{"compound": "a-InZnO (In:Zn = 5:1)", "system": "O atom (bonded to 1 In and 3 Zn; 2.87 Å from the defect) at an O vacancy holding two H (charge 0; as two H on metals; the missing O was bonded to 2 In and 1 Zn; nearest metals Zn at 1.9 Å, In at 2.2 Å, In at 2.4 Å, Zn at 3.2 Å and In at 3.4 Å)", "method": "HSE06 on r2SCAN geometries", "remark": "such values missed their lab check; a learned potential made the glass; the structure isn't a minimum in HSE06; the sign means little, as η is near 1", "¹⁷O C_Q [MHz]": -2.58}
{"compound": "H₃PO₄-mediated Si–N bond breaking with H₃O⁺ participation in the Si(NH₂)(OH)₂-N(SiH₃)₂ cluster model of SiN_x in aqueous media", "system": "with 3 extra water molecules treated explicitly, 1 mol L⁻¹ preassembled etchant, via an associative pathway", "method": "r2SCAN-D4/SMD//B3LYP-D4", "remark": "this method missed its lab check; probably overstates the barrier, as another protonated group would leave first; ωB97M-V's Si-N barriers are far below those from measured etch rates", "effective activation Gibbs energy at 25 °C (maximum rise above the lowest preceding minimum, reactants included) [kJ/mol]": 32.7, "log10(k_Eyring/s⁻¹) per bond at 25 °C with 1 mol/L pre-associated etchant": 7.1}
{"compound": "a-LaAlO₃", "system": "one H2 molecule, at one cell's bottleneck, in a ring of 2 Al, 2 La and 4 O atoms, centred 1.13 Å from the nearest atom of the undisturbed glass, closest contact H to O 1.87 Å, at the transition state", "method": "r2SCAN+rVV10", "remark": "a learned potential made the glass; bonds of the glass change; for the intact gas, which may also react with the glass", "net Bader charge on the molecule [e]": -0.06, "intramolecular bond distance [Å]": 0.756, "maximum host-atom displacement [Å]": 1.06, "strain energy of the glass network [eV]": 0.60}
{"compound": "copper dialuminide (CuAl₂)", "space_group": "I4/mcm, No. 140", "system": "Ag randomly substituted for Al, c = 11.9/100 per lattice site, or 18% relative to Al sites only, static ions, directional average", "method": "r2SCAN + Kubo-Greenwood on PBEsol geometries", "ρ_res [micro-ohm cm]": 31.7, "specific residual resistivity of the defects ρ0/c [μΩ cm per % of sites]": 2.7}
{"compound": "rutile (titanium(IV) oxide)", "system": "Mo interstitial (Moᵢ)", "method": "hybrid DFT (HSE06)", "remark": "a lower state may be missing; a further charge may be stable; this method missed its lab check", "most positive thermodynamically stable charge state [e]": 6, "q_min (lowest stable charge state) [e]": 0.00}
{"compound": "the reaction Cu(CH3NC(CH3)NCH2)* → Cu* + CH3NC(CH3)NCH2* on Al/Cu-terminated η2-CuAl(001) (axes b < c < a)", "method": "optB88-vdW//rev-vdW-DF2", "remark": "the same calculation in rev-vdW-DF2 missed its lab check", "activation energy from the adsorbed reactant [eV]": 0.54}
{"compound": "gaseous AlH2(OEt)", "system": "name: ethoxodihydridoaluminium", "method": "G0W0@ωB97X-D3(BJ)//ωB97X-D3(BJ)", "electron binding energy of occupied level 1, numbered downward from the highest with degenerate levels taken together [eV]": 10.8}
{"compound": "monoclinic gallium sesquioxide", "system": "Zn atom occupying a Ga lattice site adjacent to an In atom occupying a Ga lattice site (Zn(Ga)–In(Ga)), charge -1, on the Ga site with 6 O at 1.94 to 2.07 Å, atom: In with 6 O at 2.09 to 2.21 Å, part of the defect", "method": "r2SCAN ΔSCF", "remark": "such values missed their lab check, which had only other elements", "In 3d XPS chemical shift vs. In on the Ga site (q = 0) [eV]": -0.45, "initial-state component of the In 3d XPS chemical shift, referenced to indium substituting for gallium in the 0 charge state [eV]": -0.45, "final-state component of the In 3d CLS (vs. In_Ga with q = 0) [eV]": 0.00}